marcasite FeTe2 (Pnnm), Se on Te's site, in the growth that favours it most by r²SCAN with HSE06 band edges → formation energy ΔEf with the Fermi level at the center of the bandgap 0.47 eV
NbS2F2 (P-1) by r²SCAN+rVV10 → layer thickness d (between outermost atomic centres) 4.07 angstrom, centre-to-centre layer separation in the crystal 5.99 angstrom, nearest atom-pair distance across the interlayer gap 3.16 angstrom
AgMnPO₄ (011) surface (No. 2), top layer 2 O, then 2 O and Ag₂MnP₂, from the bulk band edges by r²SCAN+U → E_vac − E_CBM 3.62 eV
AgCuZnSiTe4 (I-4), Zn on Cu's site by r²SCAN+rVV10 with HSE06 band edges (remark: further charges may be stable) → (+/0) level relative to the valence band maximum 0.97 eV, (+/0) level's depth below the conduction band minimum 0.01 eV
Ag₃PSe₄ (No. 31), Ag-site vacancy (VAg), site 4b, x/a = 0.2, y/b = 0.28, z/c = 0.38 by r²SCAN with HSE06 band edges → (0/−) level relative to the valence band maximum 0.11 eV, (0/−) level's depth below the conduction band minimum 1.29 eV
Zr₅Ge₃N (0001) surface (No. 193), top layer N (out of Zr₂N), then Zr₃Ge₃ by r2SCAN → work function 4.30 eV
Zn₄B₆O₁₃ (No. 217), Zn-site vacancy (VZn) by r²SCAN with HSE06 band edges → no. of unpaired e⁻ (charge +2) 2, no. of unpaired e⁻ (charge +1) 1, no. of unpaired e⁻ (charge -1) 1, no. of unpaired e⁻ (charge -2) 0.00
CsCl-type ScAl (100) surface, top layer Sc, then Al by r2SCAN → work function 3.38 eV
Ni3Sn4 (C2/m), dilute Fe solute by r2SCAN (remark: it replaces Ni; with a chemical potential of -0.42 eV for the replaced atom) → solution energy relative to the elemental solute 0.58 eV
RbLuS₂ (0001) surface (No. 166), top layer a half layer of Rb, then S, from the bulk band edges by HSE06 (remark: The ionisation energy lies outside the usual range, so it may be wrong) → VBM depth below vacuum 1.91 eV
CaMg₃SiN₄ (No. 88), Mg-site vacancy (VMg), crystallographic site 16f, atomic coordinates (0.02, 0.09, 0.06) by r²SCAN with HSE06 band edges (remark: further charges may be stable) → full width at half maximum of the emission band at room temperature for electron capture at charge -1 0.54 eV
vysotskite (PdS), (121) facet, top layer S, then S and Pd by r2SCAN → surface energy γ 0.88 J m⁻²